1. tetragonal (P42/nmc) HfO2 with Sc on 6.25% of the cation sites and compensating vacancies on 1.56% of the O sites, clamped to the polar phase's (111) plane at -1% biaxial strain, in its own lowest orientation, one quasi-random Hf30Sc2O63 cell: LDA (remark: not checked against measurements; the tetragonal cell is distorted, and is tetragonal only on average) min(apc, bpc, cpc) 5.019 Å, middle pseudocubic lattice parameter 5.029 Å, longest pseudocubic lattice constant 5.079 Å
2. tetragonal (P42/nmc) ZrO2 with La on 6.25% of the cation sites and compensating vacancies on 1.56% of the O sites, with the dopants filling adjacent cation planes in turn, normal to the polar phase's b axis, stress-free, Zr30La2O63 cell: PBEsol (remark: not checked against measurements) min(apc, bpc, cpc) 5.112 Å, middle pseudocubic lattice parameter 5.116 Å, longest pseudocubic lattice constant 5.180 Å
3. polar orthorhombic (Pca21) ZrO2 with Ca on 3.12% of the cation sites and compensating vacancies on 1.56% of the O sites, clamped to the polar phase's (111) plane at +2% biaxial strain, in its own lowest orientation, one quasi-random Zr31CaO63 cell: LDA (remark: not checked against measurements) min(apc, bpc, cpc) 5.063 Å, middle pseudocubic lattice parameter 5.079 Å, longest pseudocubic lattice constant 5.251 Å
4. polar orthorhombic ZrO₂ (space group Pca2₁), epitaxial constraint: polar phase (001), biaxial strain 0%, orientation chosen by lowest energy for this phase: PBEsol (remark: not checked against measurements) min(apc, bpc, cpc) 5.051 Å, middle pseudocubic lattice parameter 5.070 Å, longest pseudocubic lattice constant 5.257 Å